1. monoclinic HfO2, complex formed by a C substitutional on O and a C substitutional on O, charge -2, at a 4-fold site of O and a 3-fold site of O, C1 symmetry, atom: the other of the defect's two C, with 1 C and 4 Hf as neighbours: DFT-r2SCAN maximum eigenvalue of the atom's 3×3 on-site Hessian block (all other atoms frozen) 30.8 eV/Å², second-largest eigenvalue of the single-atom Hessian (all other atoms frozen) 24.3 eV/Å², minimum principal value of the onsite force-constant tensor Φ_ii (all other atoms clamped) 7.53 eV/Å²
2. 4H-CSi (P63mc, no. 186), complex formed by antisite Si on the C sublattice and an O interstitial defect, 4H polytype, charge -2, Cs symmetry, atom: the defect's O, with 3 Si as neighbours: DFT-r2SCAN maximum eigenvalue of the atom's 3×3 on-site Hessian block (all other atoms frozen) 28.8 eV/Å², second-largest eigenvalue of the single-atom Hessian (all other atoms frozen) 21.3 eV/Å², minimum principal value of the onsite force-constant tensor Φ_ii (all other atoms clamped) 13.5 eV/Å²
3. β-N4Si3, complex formed by a H interstitial defect and an O interstitial defect, charge +1, C1 symmetry, atom: the defect's O, with 1 H and 1 N as neighbours: DFT-r2SCAN maximum eigenvalue of the atom's 3×3 on-site Hessian block (all other atoms frozen) 52.7 eV/Å², second-largest eigenvalue of the single-atom Hessian (all other atoms frozen) 25.9 eV/Å², minimum principal value of the onsite force-constant tensor Φ_ii (all other atoms clamped) 7.57 eV/Å²
4. diamond cubic Si, complex formed by Al on a lattice site and C on a lattice site, charge -1, C3v symmetry, atom: the defect's C, with 3 Si and 1 Al as neighbours: DFT-r2SCAN maximum eigenvalue of the atom's 3×3 on-site Hessian block (all other atoms frozen) 15.1 eV/Å², second-largest eigenvalue of the single-atom Hessian (all other atoms frozen) 14.8 eV/Å², minimum principal value of the onsite force-constant tensor Φ_ii (all other atoms clamped) 13.0 eV/Å²
5. monoclinic Ga2O3, complex formed by a N substitutional on O and a H interstitial defect, charge 0, at a 3-fold site of O, Cs symmetry, atom: the defect's N, with 1 H and 3 Ga as neighbours: DFT-r2SCAN maximum eigenvalue of the atom's 3×3 on-site Hessian block (all other atoms frozen) 43.5 eV/Å², second-largest eigenvalue of the single-atom Hessian (all other atoms frozen) 27.3 eV/Å², minimum principal value of the onsite force-constant tensor Φ_ii (all other atoms clamped) 26.1 eV/Å²
6. corundum (Al2O3), C substitutional on O, charge +3, C1 symmetry, atom: the defect's C, with 2 O and 3 Al as neighbours: DFT-r2SCAN maximum eigenvalue of the atom's 3×3 on-site Hessian block (all other atoms frozen) 33.7 eV/Å², second-largest eigenvalue of the single-atom Hessian (all other atoms frozen) 24.4 eV/Å², minimum principal value of the onsite force-constant tensor Φ_ii (all other atoms clamped) 14.1 eV/Å²
7. InGaZnO4 (P2/m), Li on Zn's site next to Si on Ga's site, Ga and Zn ordered in rows, charge 0, C1 symmetry, atom: the defect's Si, with 4 O as neighbours: DFT-r2SCAN maximum eigenvalue of the atom's 3×3 on-site Hessian block (all other atoms frozen) 45.2 eV/Å², second-largest eigenvalue of the single-atom Hessian (all other atoms frozen) 42.1 eV/Å², minimum principal value of the onsite force-constant tensor Φ_ii (all other atoms clamped) 28.1 eV/Å²
8. α-quartz O2Si (P3221, no. 154), C interstitial defect, charge -2, C1 symmetry, atom: the defect's C, with 1 O and 2 Si as neighbours: DFT-r2SCAN maximum eigenvalue of the atom's 3×3 on-site Hessian block (all other atoms frozen) 45.6 eV/Å², second-largest eigenvalue of the single-atom Hessian (all other atoms frozen) 32.0 eV/Å², minimum principal value of the onsite force-constant tensor Φ_ii (all other atoms clamped) 6.26 eV/Å²
9. 2H-S2W (P63/mmc, no. 194), complex formed by a Cl substitutional on S and a N substitutional on S, 2H polytype, at the measured lattice, charge 0, C3v symmetry, atom: the defect's N, with 3 W as neighbours: DFT-r2SCAN maximum eigenvalue of the atom's 3×3 on-site Hessian block (all other atoms frozen) 19.8 eV/Å², second-largest eigenvalue of the single-atom Hessian (all other atoms frozen) 19.4 eV/Å², minimum principal value of the onsite force-constant tensor Φ_ii (all other atoms clamped) 16.0 eV/Å²
10. wurtzite GaN (P63mc, no. 186), P substitutional on N, charge 0, C3v symmetry, atom: the defect's P, with 4 Ga as neighbours: DFT-r2SCAN maximum eigenvalue of the atom's 3×3 on-site Hessian block (all other atoms frozen) 22.5 eV/Å², second-largest eigenvalue of the single-atom Hessian (all other atoms frozen) 21.9 eV/Å², minimum principal value of the onsite force-constant tensor Φ_ii (all other atoms clamped) 21.8 eV/Å²
11. zinc blende AsGa (F-43m, no. 216), complex formed by a B substitutional on Ga and a H interstitial defect, charge 0, C3v symmetry, atom: the defect's B, with 1 H and 3 As as neighbours: DFT-r2SCAN maximum eigenvalue of the atom's 3×3 on-site Hessian block (all other atoms frozen) 20.9 eV/Å², second-largest eigenvalue of the single-atom Hessian (all other atoms frozen) 11.0 eV/Å², minimum principal value of the onsite force-constant tensor Φ_ii (all other atoms clamped) 10.9 eV/Å²
12. 2H-MoS2 (P63/mmc), C on S's site next to Ti on Mo's site, 2H polytype, at the measured lattice, charge -1, Cs symmetry, atom: the defect's C, with 2 Mo, 1 Ti and 1 S as neighbours: DFT-r2SCAN maximum eigenvalue of the atom's 3×3 on-site Hessian block (all other atoms frozen) 16.6 eV/Å², second-largest eigenvalue of the single-atom Hessian (all other atoms frozen) 15.7 eV/Å², minimum principal value of the onsite force-constant tensor Φ_ii (all other atoms clamped) 7.99 eV/Å²